First-principles data

crystal & symmetry & method & frequency of the lowest Γ-point optical mode (negative values denote imaginary frequencies) [cm-1] \\
\hline
InGaP2 & R3m & r²SCAN & 48.39 \\
SrMgAu2Ga2 & P-3m1 & HSE & 50.86 \\